First-principles data

Pb4Ti3GeO12 in I4mm, no. 107 / DFT-r2SCAN / elastic shear modulus: 49 GPa / elastic modulus (E): 122 GPa
Al2HfTi2O9 in R-3c, no. 167 / DFT-r2SCAN / calculated density: 5.56 g/cm3 / decomposition energy (negative if stable): 68 meV atom⁻¹ / cohesive energy (E_coh): 6.82 eV per atom
RhVO4 in Pnc2, no spin / r²SCAN+U / ΔE_f: -1.8 eV per atom
Fe5O6 in P21, no. 4, gap: own, wavelength: 589, thickness: 30 / r²SCAN+U / calculated absorption onset relative to the band gap: 0.03 eV / index of refraction at 589 nm: 2.34 / birefringence Δn at 589 nm: 0.588
Y3N2F2 in R-3m, no. 166 / r²SCAN+D4 / calculated density: 5.61 g/cm3 / decomposition energy (negative if stable): 16 meV atom⁻¹ / electronic density of states at the Fermi level N(E_F): 0.14 per eV per atom
MgNiP2O7 in P1, no. 1 / r²SCAN+U / e_33,max: 0.82 C m⁻² / maximum longitudinal piezoelectric coefficient d_33: 8.1 pC/N / largest shear component of the piezoelectric tensor d_ij: 18.3 pC/N / hydrostatic piezoelectric coefficient d_h: 2.0 pC/N / max. clamped-film piezoelectric constant e31,f: 1.27 C m⁻²
BaPbLa2Ga2O8 in P-1, no. 2, (011)-oriented surface / DFT-r2SCAN / E_vac − E_VBM: 4.8 eV
ZnGa2ON2 in P3m1, no. 156 / DFT-HSE06 / calculated smallest direct gap: 2.13 eV / calculated band gap with SOC: 2.12 eV
CeV4O12 in Pbcn, no. 60 / DFT-r2SCAN / bulk modulus B: 22 GPa
In2MoN4 in Fd-3m / DFT-HSE06 / calculated energy band gap: 2.1 eV
V4ZnGa9 in Cmmm, no. 65 / DFT-r2SCAN / calculated density: 6.91 g/cm3 / decomposition energy (negative if stable): 3 meV atom⁻¹ / cohesive energy (E_coh): 3.55 eV per atom / electronic density of states at the Fermi level N(E_F): 0.49 per eV per atom
double perovskite Cs2AgGaBr6 in Fm-3m / r²SCAN+rVV10 / bulk modulus B: 31 GPa
ordered Ga0.5Al0.5Sb in P-4m2, no. 115, carriers: electrons / PBEsol, with the gap widened to HSE06's / ε_∞ (scissor-corrected to the HSE06 gap): 11.8 / static dielectric constant with the band gap corrected to the HSE06 value: 13.0
FeB-type MnB / Meep, on r²SCAN / photomask dense-line image contrast: 96.2 % / mask-induced best-focus difference between two pitches: 6.2 nm
Fe3Ge2O8 in C2/m, no. 12 / harmonic phonons (r²SCAN+U, with PBEsol+U's Born charges) / minimum Γ-point optical phonon frequency using r2SCAN with a Hubbard U correction (imaginary modes negative): 56 cm⁻¹ / r2SCAN+U wavenumber of the highest optical mode at Γ excluding the non-analytical term: 876 cm⁻¹ / minimum phonon frequency over cell-doubling q-points calculated with r2SCAN+U (negative values indicate imaginary modes): 21 cm⁻¹ / largest imaginary phonon frequency (r2SCAN+U, reported as negative, 0 if none): 0 cm⁻¹ / maximum phonon frequency (r2SCAN+U): 879 cm⁻¹ / mean phonon wavenumber at the r²SCAN+U level: 383 cm⁻¹
Er2Mo2O7 in P1, no. 1 / r²SCAN+U / r²SCAN+U fraction of the positive part of CTE(300 K) compensated by modes with γ_i < 0: 32 % / fully quasiharmonic direction-averaged coefficient of linear thermal expansion at room temperature (r²SCAN+U): 3.6 ppm/°C